First-principles data

Formula & Case & Theory & Ru–O(carboxyl) Wiberg bond index & Smallest Ru–O(oxo) WBI & Greatest Wiberg BO of any Ru–oxo bond & Ru-OH bond order (Wiberg) & Wiberg bond index for Ru–O(aqua) \\
\hline
[RuO$_2$(C$_2$H$_3$O$_2$)(OH)(H$_2$O)] (solvent: water) & trigonal bipyramidal, triplet, ligand bound by 1 carboxyl O; ligand, in any protonation state: acetate & ωB97M-V/SMD//B3LYP-D4 with no outer waters & 0.43 & 1.46 & 1.48 & 0.77 & 0.27 \\